Calculated properties

Within r2SCAN with HSE06 band edges, a substitutional Cl impurity at the O site in Ti2Ba3O7 in Fmm2 (Wyckoff 8c, x = 0, y = 0.19, z = 0.51, in the chemical potential limit that most favors the defect) (remark: further charges may be stable) is found to have a formation energy in the +1 charge state with the Fermi level at the valence band maximum of -2.36 eV and a formation energy in the 0 charge state with the Fermi level at the valence band maximum of 1.50 eV.
Within DFT (r2SCAN), GaZnAu2 in P4/mmm is found to have a principal component of the electric field gradient at the gold site of -16.4 ×10²¹ V/m², an electric field gradient asymmetry η at the gold nucleus of 0.00, an absolute value of eQV_zz/h at the gold nucleus of 216 MHz and a highest-frequency Au NQR line of 108 MHz.
Within DFT (r2SCAN), InAsO4 in Cmcm is found to have a polaron-renormalised hole mass of 6.4 mₑ.
Within r2SCAN+U shifted to the HSE06 gap, UK2Br2Cl4 in C2/m is found to have a photon energy hν at the 10 per micron onset of direct absorption of 5.59 eV.
Holes in RuSbAs in Pmn21 was studied in HSE06 + spin-orbit coupling, where its maximum power factor per unit relaxation time (PF/τ) for Seebeck magnitudes ≥ 100 μV/K at room temperature equals 33 ×10¹⁰ W/(m K² s).
Within DFT (r2SCAN), CaIr4Si2 in P42/mnm is found to have an absolute value of eQV_zz/h at the iridium nucleus of 313 MHz and a highest-frequency Ir NQR line of 157 MHz.
PdNi2Ca in R-3m was studied in r2SCAN + spin-orbit coupling, where its magnetocrystalline anisotropy energy per unit volume equals -0.61 MJ/m³ and its magnetic anisotropy energy (MAE) equals -0.12 meV per magnetic atom.
Within HSE06 + spin-orbit coupling, mobile holes (h⁺) in CsNa3P4O12·4H2O in Imm2 (remark: The holes are so heavy that they may hop rather than move in bands, which the calculation assumes) is found to have a S at carrier concentration 1e+18 cm⁻³ and T = 600 K of 786 uV/K, a S at carrier concentration 1e+19 cm⁻³ and T = 600 K of 587 uV/K, a S at carrier concentration 1e+20 cm⁻³ and T = 600 K of 388 uV/K and a S at carrier concentration 1e+21 cm⁻³ and T = 600 K of 184 uV/K.
Within r2SCAN + spin-orbit coupling, Ni9VZr2 in P4/mmm is found to have a V orbital magnetic moment (spin quantization axis along a) of -0.009 μ_B.
Within r2SCAN with HSE06 band edges, O on N's site in cubic Hf3N4 in I-43d (in equilibrium with the phases into which the crystal would decompose) (remark: further charges may be stable) is found to have a formation energy in the +1 charge state with the Fermi level at the valence band maximum of -0.01 eV and a formation energy in the 0 charge state with the Fermi level at the valence band maximum of 1.93 eV.
Within r2SCAN + spin-orbit coupling, Ir2VNb in P4/mmm is found to have a magnetocrystalline anisotropy energy per unit volume of 0.11 MJ/m³ and a magnetic anisotropy energy (MAE) of 0.041 meV per magnetic atom.
C15 V2Ta was studied in PBE0, where its E_f equals -0.2 eV per atom.
NaHg in Cmcm was studied in DFT (r2SCAN), where its principal component of the electric field gradient at the mercury site equals 6.58 ×10²¹ V/m², its electric field gradient asymmetry η at the mercury nucleus equals 0.22, its absolute value of eQV_zz/h at the mercury nucleus equals 61.6 MHz and its highest-frequency Hg NQR line equals 31.0 MHz.
TcNp3Na4N8 in R-3m was studied in DFT (r2SCAN), where its E_hull equals 76 meV per atom.
Within r2SCAN + spin-orbit coupling, TaMnRuPt in Pmmm is found to have a local orbital moment on Ru for spin quantisation along the c axis of 0.003 μ_B and a local orbital moment on Pt for spin quantisation along the c axis of 0.021 μ_B.
Within r2SCAN + spin-orbit coupling, IrFe3 in P2/m is found to have an Ir orbital magnetic moment (spin quantization axis along b) of 0.106 μ_B and a local orbital moment on Ir with [0.13 0 1] as the spin quantisation axis of 0.110 μ_B.